Simulation summary

- Ca3Cu2Zn2Sb4 (P-3m1): r²SCAN bulk modulus 55 GPa
- Fe1 Zn3 (Pm-3m, cubic), j: 0.65, double counting: fixed, bands: r2scan, kelvin: 600: r²SCAN+DMFT at 600 K with J = 0.65 eV and a fixed double counting, paramagnetic, with an assumed rate for phonons (remark: with mostly assumed scattering) paramagnet's resistivity at 600 K by DMFT 79 μΩ cm
- AcAs (Fm-3m), temperature: 300, bands: hse06, carriers: holes, doping: 19: AMSET without the carriers' screening of phonons (r²SCAN's bands fitted to HSE06's, with spin-orbit coupling) mobility of holes at 300 K by AMSET 101 cm²/(V s), mobility of holes at 300 K by AMSET along the second-best axis 101 cm²/(V s), share of polar phonons in the pure crystal's scattering of holes at 300 K 98 %, rate at which polar phonons scatter holes in the pure crystal at 300 K 56.8 per ps, mobility with 10¹⁹ holes per cm³ at 300 K by AMSET 85 cm²/(V s), conductivity with 10¹⁹ holes per cm³ at 300 K by AMSET 136 S/cm
- beta-Mg3As2 (P-3m1), temperature: 900, bands: hse06, carriers: electrons, doping: 19: strained cells' levels (r²SCAN, without spin-orbit coupling) electrons' deformation potential 2.3 eV
- Ta2W3Si10 (C2/m), (401) surface: r²SCAN surface energy 2.4 J/m²
- Ga1 O3 Sc1 (R3m, rhombohedral), temperature: 300: Boltzmann equation in r²SCAN mean lattice thermal conductivity in r2SCAN at 300 K 13.9 W/(m K), lattice thermal conductivity in its worst direction at 300 K by the Boltzmann equation in r2SCAN 11.43 W/(m K), ratio of the best direction's lattice thermal conductivity to the worst's at 300 K by the Boltzmann equation in r2SCAN 1.32, mean width of the phonons, as a share of their frequency, at 300 K by the Boltzmann equation in r2SCAN 2.40 %, share of the lattice thermal conductivity that is tunnelling between modes at 300 K by the Boltzmann equation in r2SCAN 2.00 %
- GdLuO3 (R-3), temperature: 300: Boltzmann equation in PET-OMat, on a structure that the potential relaxed and DFT didn't mean lattice thermal conductivity at 300 K by the Boltzmann equation in a learned potential 8.93 W/(m K), lattice thermal conductivity in its best direction at 300 K by the Boltzmann equation in a learned potential 9.26 W/(m K), lattice thermal conductivity in its worst direction at 300 K by the Boltzmann equation in a learned potential 8.28 W/(m K), ratio of the best direction's lattice thermal conductivity to the worst's at 300 K by the Boltzmann equation in a learned potential 1.12, mean lattice thermal conductivity with one isotope of each element at 300 K by the Boltzmann equation in a learned potential 8.96 W/(m K), mean width of the phonons, as a share of their frequency, at 300 K by the Boltzmann equation in a learned potential 2.30 %
- Cu1 Mg3 Pd5 (I4mm, tetragonal), spin-orbit: if heavy: phonons alone in r²SCAN, at 300 K phonon-limited resistivity at 300 K in r2SCAN, with any correction for spin-orbit coupling 4.72 μΩ cm, mean free path of electrons at 300 K in r2SCAN, with any correction for spin-orbit coupling 28.5 nm
- Li1 Sb2 Th1 (Pbcm, orthorhombic), (010) surface: r²SCAN+rVV10 work function 4.2 eV
- karrooite (MgTi2O5) (Cmcm), (100) surface: r²SCAN ionization potential 7.1 eV
- Cu1 Mo2 N4 Na1 (R-3m, rhombohedral): r²SCAN+rVV10 bulk modulus 196 GPa
- Ga1 Ge2 Li1 N4 (Pmn2₁, orthorhombic), temperature: 300: r²SCAN lattice thermal conductivity along c at 300 K by the Boltzmann equation in r2SCAN 75.29 W/(m K)